## InGaZnO4 (amorphous), Ga atom (with a share of the trapped electrons; neighbours O at 1.83, 1.86 and 1.87 Å; nearest metal In at 2.75 Å; 1.43 Å from the defect) at an O vacancy with one H 4.0 Å away (charge -1; as H on metal; the missing O was bonded to 1 In, 1 Ga and 1 Zn; the metals nearest to the vacant site are Ga at 1.4 Å, In at 1.7 Å, Zn at 2.2 Å, Zn at 3.3 Å and In at 3.5 Å)
r2SCAN results
remark: such values missed their lab check; a learned potential made the glass; metals trap two of the electrons, and in HSE06 such forms are almost never as stable as charge +1
NQCC C_Q for Ga-71: -11.9 MHz
η (EFG): 0.41

## Pb adatom on a free-standing 1H-MoTe2 monolayer containing a single top-layer Te vacancy, adsorbed from above
r2SCAN+rVV10 results
q_Bader(Pb): 0.29 e
Pb magnetic moment (Hirshfeld): 0.19 Bohr magnetons
spin moment of the whole cell (N↑ − N↓): 2 Bohr magnetons
minimum Pb–Mo distance: 3.05 Å